First-principles data

Within r2SCAN with HSE06 band edges, a zirconium monosilicide contact to cadmium sulfide (000-1) (remark: this method failed a lab check: a barrier's change between two contacts on one III–V crystal; this method failed a lab check: a barrier's change between two nitrides or other such compounds on Si or Ge) is found to have an electron barrier of 0.46 eV and a hole barrier of 1.71 eV.